Computed values

r²SCAN+rVV10 predicts that C4H7ON (P-1) has an elastic constant (C44) of 10.0 GPa, an elastic constant (C55) of 14.9 GPa, an elastic constant (C66) of 6.0 GPa, an elastic constant (C14) of 1.8 GPa, an elastic constant (C15) of -5.8 GPa and an elastic constant (C16) of -2.1 GPa.

r²SCAN predicts that PbGdAgS3 (C2/m, no. 12) has a calculated band gap of 1.45 eV.

r²SCAN predicts that BaAgPb2F8 (P-1, no. 2) has a largest spin moment within a sphere of 0.56 μB.

r²SCAN+U predicts that scandium chromite (P213, no. 198) has a Curie Weiss temperature of -24 K.

r²SCAN+rVV10 predicts that rubidium tetraphenylborate (I-42m, no. 121) has an electron mass (in the ab plane) of 3.6 m_e and an electron mass (along c) of 2.4 m_e.

r²SCAN predicts that Ni7GaBi2As2 (I4/mmm) has a mean Bader basin volume (Ni) of 12.5 Å³, a mean Bader basin volume (Ga) of 11.5 Å³, a mean Bader basin volume (Bi) of 24.3 Å³ and a mean Bader basin volume (As) of 20.6 Å³.

r²SCAN gives La4Pt (I4/m, no. 87) a plasma frequency of 2.73 eV, a rms Fermi velocity of 3.53 ×10⁵ m/s, a resistivity times mean free path of 24.4 ×10⁻¹⁶ Ω m², a lowest plasma frequency of 2.65 eV, a highest plasma frequency of 2.87 eV and a resistivity times mean free path along best axis of 21.9 ×10⁻¹⁶ Ω m².

r²SCAN+rVV10 gives PtV2Te6 (C2/m) a formation energy of -0.32 eV per atom.